Calculated properties

Task: estimate the RPBE result for TaMoS3Se (space group P3m1).
Answer: density of states within about 0.4 eV of the Fermi level 0.350 states/eV per atom

Q: What does DFT (PBEsol) give for the B20 AuBe(0 0 1) surface (4.7 Å film)?
A: The density of states within about 0.2 eV of the Fermi level is 0.378 states/eV per atom.

Task: estimate the WC result for the PbSnSTe(11$\bar{2}$0) surface (space group R3m) (4.3 Å film).
Answer: computed band gap 1.27 eV

Q: What does hybrid DFT (HSE06) give for the (111) surface of C (space group Fd-3m) (4.1 Å film, hydrogen-capped)?
A: The computed band gap is 3.85 eV.
In the lab, bulk C (diamond, Fd-3m) shows a band gap of 5.4 eV (300 K).

Task: estimate the DFT (PBE) result for the TaS(11$\bar{2}$0) surface (space group P$\bar{6}$m2) (9.8 Å film).
Answer: surface energy 1.09 J/m2

Q: What does RPBE give for B replacing C (B$_{C}$) in Nb$_{4}$C$_{2}$PS (space group P$\bar{6}$m2) (under +2.4% of biaxial strain in the (0001) plane, 1 in 8)?
A: The density of states within about 0.4 eV of the Fermi level is 0.383 states/eV per atom.

Task: estimate the DFT (PBEsol) result for the WN(10$\bar{1}$0) surface (space group P6$_{3}$/mmc) (4.9 Å film).
Answer: surface energy 1.46 J/m2

Q: What does DFT (r2SCAN) give for the (100) surface of BaSi (space group Cmcm) (9.9 Å film)?
A: The computed band gap is 0.00 eV.